Simulation summary

crystal & case & functional & remark & result \\
\hline
Si(111) with one H on each top Si atom & etch step (*Si)3SiH + HF(g) + H2O(g) → (*Si)2SiHF + *SiH + H2O(g) (HF breaking the Si-Si back bond, with H2O as the proton's relay), 1.15 nm² cell & ωB97M-V//r²SCAN+rVV10 with a CCSD(T) cluster correction & r2SCAN+rVV10 missed its lab check on barriers & energy barrier from the adsorbed state 2.50 eV; ΔE$_{TS}$ (relative to the separated reactants) 1.93 eV; E$_{TS}$ − E$_{products}$(ads) 2.32 eV \\
α-cristobalite SiO$_2$(101) at a single-silanol coverage of 4.9 groups/nm² & etch step (*O)3SiF + PF5(g) → (*O)2SiF2 + *OPF4 (PF5 breaking the Si-O back bond), 1.63 nm² cell & rev-vdW-DF2//r²SCAN+rVV10 & r2SCAN+rVV10 missed its lab check on barriers & activation energy E$_a$ with respect to the adsorbed reactant state 1.10 eV; ΔE$_{TS}$ vs. isolated reactants 0.86 eV; reverse activation energy 0.26 eV; effective activation energy E$_a$,eff (greatest rise from any state to any later state) 1.10 eV \\